crystal	space group	case	theory	electronic DOS in a window of about ±0.4 eV centered on the Fermi energy [states/eV per atom]
MgScCu$_{2}$Ga$_{2}$	P$\bar{3}$m1, trigonal	V$_\text{Mg}^{0}$, cell size N$_{atoms}$ = 36	DFT-LDA	0.478